Simulation summary

## orthorhombic MoTa$_{5}$ in Cmmm
rVV10 results
theoretical band gap: 0.00 eV